orthorhombic W2VSi6 (Fmmm) / DFT (PBE) / E_form -0.37 eV atom⁻¹
orthorhombic Hf2TaNbC4 (Imma), Imma ordering, 46% unlike pairs / PET-MAD-S 1.6 (machine-learned potential) / E_form -0.95 eV atom⁻¹